DFT results

substitutional W on the Al site at the Σ3 (112)[1-10] symmetric tilt grain boundary of CsCl-type RhAl, 0.87 nm² per solute atom by r2SCAN (remark: not checked against measurements) -> segregation energy from a substitutional site in bulk RhAl (negative if bound) (most stable site) -0.91 eV